| compound | space group | theory | formation energy [eV atom⁻¹] |
|---|---|---|---|
| Sc6SiC2I6 | C2/m | r²SCAN+D3(BJ) | -1.27 |